1. orthorhombic Cu8FeBe7 [#65], middle pair: DFT-PBEsol density of states within about 0.4 eV of the Fermi level 0.391 states/eV per atom, spin polarisation near the Fermi level -34.09 %, net spin moment of the cell 4.067 μB, largest spin moment on one atom 2.164 μB
2. tetragonal RuFe2Cr12 [#87]: DFT-r2SCAN density of states within about 0.4 eV of the Fermi level 0.870 states/eV per atom, spin polarisation near the Fermi level 12.03 %, largest spin moment on one atom 2.533 μB, energy of mixing from Cr4Ru and Cr4Fe in the I4/m structure -4.557 meV/atom
3. La2Ir4ZnGe3 [P-4m2], Hg substituting for Zn, 1 in 4: DFT-PBEsol density of states within about 0.4 eV of the Fermi level 0.536 states/eV per atom
4. Zr2Ni2Ag [P4/mbm], Co substituting for Ni, 1 in 12: DFT-HSE06 density of states within about 0.4 eV of the Fermi level 0.560 states/eV per atom